With GGA-PBEsol, we obtain for a 2D sheet of ReMoS2Se2 (in-plane uniaxial ε = +4.5%, ⊥ shortest lattice translation) (remark: doubtful) a work function of 4.86 eV.

Calculations on a sheet of NbWSe3S (+3.2% biaxial strain in its plane) with GGA-PBEsol yield a work function of 5.60 eV.